r2SCAN run on Mn6Ru2Au in I4/mmm, tetragonal finished: E_f = -0.18 eV per atom
PBE run on Lu2Ge2O7 in C2/m, monoclinic finished: E_f = -2.55 eV per atom